DFT results

formula; space group; theory; resistivity ρ at 300 K [μΩ-cm]
tetragonal samarium platinum boride (SmPt₃B); P4mm; r2SCAN; 8.7